SnTaHf2 (space group No. 40) was studied in r2SCAN, where its mass per unit volume equals 13.30 g/cm^3, its average nearest-neighbor distance equals 2.801 Å, its lattice parameter along the a axis equals 5.468 Å, its b equals 7.877 Å, its unit cell dimension c equals 7.612 Å and its mean nearest-neighbour (NN) distance of hafnium for a coordination number of 14 equals 3.187 Å.
Within r2SCAN, AgLa2 (space group No. 139) is found to have a mass per unit volume of 6.973 g/cm^3, an average nearest-neighbor distance of 3.290 Å, a lattice parameter along the a axis of 3.865 Å and an average distance from the La site to its 9 nearest neighbors of 3.511 Å.
Al3Ga4N5AsP (space group No. 8) was studied in r2SCAN, where its mass per unit volume equals 4.729 g/cm^3, its average nearest-neighbor distance equals 1.979 Å, its lattice parameter along the a axis equals 24.78 Å, its b equals 3.346 Å, its unit cell dimension c equals 4.615 Å and its cell angle beta (conventional cell) equals 100.4 degrees.
Within r2SCAN, TiW3C4 (space group No. 187) is found to have a mass per unit volume of 12.83 g/cm^3, an average nearest-neighbor distance of 2.181 Å, a lattice parameter along the a axis of 2.932 Å, a unit cell dimension c of 11.26 Å and an average distance from the Ti site to its 6 nearest neighbors of 2.230 Å.
Within r2SCAN, NiPt2Co (space group No. 12) is found to have a mass per unit volume of 15.84 g/cm^3, an average nearest-neighbor distance of 2.637 Å and a mean nearest-neighbour (NN) distance of cobalt for a coordination number of 12 of 2.662 Å.
Within r2SCAN, BeMg3Te4 (space group Cm) is found to have a mass per unit volume of 3.997 g/cm^3, an average nearest-neighbor distance of 2.627 Å, a b of 4.390 Å, a unit cell dimension c of 7.722 Å, a cell angle beta (conventional cell) of 99.41 degrees and a mean nearest-neighbour (NN) distance of magnesium for a coordination number of 4 of 2.783 Å.
Within r2SCAN, Cu3PtHg2 (space group No. 164) is found to have a mass per unit volume of 14.46 g/cm^3, an average nearest-neighbor distance of 2.658 Å, a lattice parameter along the a axis of 4.389 Å, a unit cell dimension c of 5.417 Å and an average distance from the Pt site to its 14 nearest neighbors of 2.853 Å.
GaAgPdBa (space group No. 160) was studied in r2SCAN, where its mass per unit volume equals 6.976 g/cm^3, its average nearest-neighbor distance equals 2.815 Å, its lattice parameter along the a axis equals 4.524 Å, its unit cell dimension c equals 16.98 Å and its average distance from the Ag site to its 6 nearest neighbors equals 2.752 Å.